r2SCAN ΔSCF on r2SCAN+rVV10 geometries predicts that a Hf atom (in C8H21HfO4; bonded to 4 O, and to 3 Ru of the surface) of reacted Hf(OEt)4 (turned into C8H21HfO4 (with H from the slab, on Ru)) on Ru(0001) fully covered with fcc-site H (areal coverage of 0.63 per square nanometer) (remark: not checked against measurements; other products may be lower; less sure for a transition metal in a compound) has a core-level Hf 4f7/2 binding-energy shift (relative to Hf bonded to 4 O in gaseous Hf(OEt)4, after adding the adsorbate-free surface's work function) of -0.82 eV, an initial-state part of the Hf 4f7/2 shift (relative to Hf bonded to 4 O in gaseous Hf(OEt)4, after adding the adsorbate-free surface's work function) of 1.38 eV and a final-state (screening) part of the Hf 4f7/2 shift (relative to Hf bonded to 4 O in gaseous Hf(OEt)4, after adding the adsorbate-free surface's work function) of -2.20 eV.
rev-vdW-DF2 gives TiI4 adsorbed on Si-terminated C54-TiSi2(111) precovered with 5.9 I per nm² (1.36 nm² cell) (remark: this method missed its lab check on clean surfaces; an adsorbed state may be short-lived; the layer has a lower arrangement that the search missed; it binds differently on the clean surface) a change in adsorption energy relative to the clean surface (positive = weaker binding) of 0.88 eV.
HSE06 predicts that the Hf_Al-H_i complex in AlN (aluminum nitride) (charge -1, spin 1/2, about C1 symmetry, nucleus: Al with 4 N at 1.87 to 1.90 Å, 5.38 Å from the atom with the most spin) has an aluminum-27 nuclear quadrupole coupling eQV_zz/h of 2.51 MHz, a quadrupolar asymmetry parameter ηQ of 0.83, a Voronoi spin population of the atom of 0.009 electrons, a PAW-sphere s spin population of the atom of 0.003 electrons, a PAW-sphere p spin population of the atom of 0.003 electrons and an integrated d spin density inside the atomic PAW sphere of 0.001 electrons.
r2SCAN+rVV10 gives the ligand transfer F* + Si(CH3)3(NMe2) → NMe2* + SiF(CH3)3, which hands NMe2 to a top Al atom (originally bonded to 2 O and 2 F) on fluorinated α-Al2O3(0001), with 10.2 F per nm² (1.37 nm² cell) (remark: not checked against measurements; the starting site has a lower form) a pre-reaction adsorption energy, negative for a bound state of -1.66 eV, a net reaction energy including product desorption, relative to the separated reactants of -0.30 eV, a ΔE_rxn (separated reactants → adsorbed products, before desorption) of -0.64 eV and an energy of the desorbed gaseous product relative to its adsorbed state of 0.35 eV.
DD-PBE0 on r2SCAN+rVV10 geometries gives the 8-formula-unit SrTiO3 perovskite supercell with 1 Nd substituted for Sr and 1 Al for Ti (single stress-free SQS cell, P1) (remark: not checked against measurements; 4f levels left out) a calculated E_gap of 3.51 eV.
rev-vdW-DF2 gives SiH4 adsorbed on Si-terminated NiSi2(111) precovered with 7.8 Cl per nm² (1.15 nm² cell) an intra-adsorbate Si–H bond length of 1.49 Å.
LDA on r2SCAN+rVV10 geometries predicts that a ferroelectric Pca2_1 HfO2(001) film sandwiched between Nb(110) electrodes under short-circuit conditions (abrupt single-domain model, 8 cation planes across the film, bcc Nb lattice-matched to the film by strain, cubic fluorite as the polarization reference) (remark: the same calculation in r2SCAN+rVV10 missed its lab check; includes any change in the interface's bonding) has a ΔΦB for electrons (P away from electrode − P toward electrode) of -0.47 eV.
r2SCAN ΔSCF on HSE06 geometries gives an O atom (bonded to 2 Ga at 1.87 to 1.89 Å and 1 Ti at 2.12 Å; bonded to the added Ti; 4.1 Å into the amorphous InGa3Zn2O8 from the interface) at Ti on Ga's site with added H (charge +2; 2.7 Å into the amorphous InGa3Zn2O8 from the interface) in a stack of amorphous InGa3Zn2O8 with an amorphous HfO2 overlayer (remark: atoms' shifts narrowly missed their lab check; one small model of the interface; includes a wider rearrangement of the stack) a defect-induced shift in the O 1s binding energy of the same atom of -0.83 eV.
rev-vdW-DF2//r2SCAN+rVV10 predicts that the reaction O-H* + O-Ti(OMe)3* → (O)2Ti(OMe)2* + MeOH (later ligand exchange; following O-H* + Ti(OMe)4 → O-Ti(OMe)3* + MeOH; the grafted Ti is bonded to one O and one OH of the surface) on hydroxylated anatase TiO2(001) (4.7 terminal OH nm⁻²) (in-plane supercell area 1.28 nm²) (remark: r2SCAN+rVV10 missed its lab check on barriers; may be largely strain; other bonds change too) has an Ea,overall incl. desorption (largest energy increase from any state to a later one) of 1.10 eV.
HISS predicts that Cd_Si in Si (M_tot = 2 μ_B at q = 0, M_tot = 1 μ_B at q = -1) (remark: the spin is unsure; such values missed their lab check) has a luminescence band width at 0 K for capture of an electron by the defect with charge 0 of 0.15 eV and a free-to-bound emission linewidth at 0 K (hole capture in charge state -1) of 0.13 eV.
r2SCAN+rVV10 predicts that a ferroelectric Pca2_1 ZrO2(001) film sandwiched between W(110) electrodes under short-circuit conditions (8 cation planes thick, bcc W strained to fit the film, abrupt single-domain model, polarization counted from cubic fluorite, with 1/2 O removed and 1/2 N added for each outermost cation at its top interface, polarized away from the top interface, at the interface that the polarization points away from) (remark: not checked against measurements) has an interplanar distance from the film's interfacial cation layer to the nearest electrode plane of 2.84 Å, a first-layer buckling of the electrode of 0.31 Å, a total Bader charge in the interface-side half of the electrode slab of 4.12 e/nm², a Bader atomic charge averaged over the film's outermost N atoms of -1.48 e, a Bader atomic charge averaged over the film's outermost O atoms of -1.23 e and a height of the film's outermost N atom relative to its last cation plane of 1.61 Å.
PBEsol ΔSCF on r2SCAN+rVV10 geometries gives a surface Hf atom (bonded to 4 O, and to C of the adsorbate; 0.8 Å below the adsorbate-free surface's top heavy atom) beside intact adsorbed C2H4 on pristine (001) facet of m-HfO2 (areal coverage of 0.95 per square nanometer) (remark: its lab check passed, but had no case like this; the surface is metastable, as it has a lower form; its calibration, in a metal, may not carry over; a bond of the surface opens; less sure for a transition metal in a compound) a Hf 4f7/2 core ionization energy (relative to the vacuum level of the surface with no adsorbate, calibrated using one experimental peak) of 21.51 eV.
r2SCAN gives the O-O pair (O off-centre on a vacant Ni site) in NiSi [Pnma] (MnP type structure, 96-site supercell, 2.31 Å apart, on lattice sites 2.65 Å apart, sharing 1 host neighbour, each O beside 3 Si) (remark: not checked against measurements; may include binding to the vacancy beside O) a binding energy of the complex (positive if association is favoured) of 1.547 eV.
harmonic transition-state theory on optB88-vdW//rev-vdW-DF2 predicts that the reaction TiCp2* → Ti(Cp)* + (Cp)* on Si-terminated TiSi(210) (axes b < c < a) (remark: the same calculation in rev-vdW-DF2 missed its lab check on barriers; DFT didn't follow the whole path) has a log10 kb (s⁻¹ per site, unit coverages) at 300 °C of 4.8.
RPBE//rev-vdW-DF2 gives HN(CH3)2(a) → N(CH3)2(a) + H(a) on the Al-terminated (10-11) face of Ni2Al3 (remark: not checked against measurements) an energy change of the surface reaction, each species adsorbed on its own of -0.59 eV.
PW6B95-D3(BJ)//ωB97X-D3(BJ) predicts that the gas-phase formation of Ti(NH2)3F and HF from Ti(NH2)2F2 and NH3 by protonolysis (remark: the same calculation in ωB97M-V missed its lab check on transition metals' reaction enthalpies) has a ΔHr(T = 298 K) of 104.9 kJ mol⁻¹.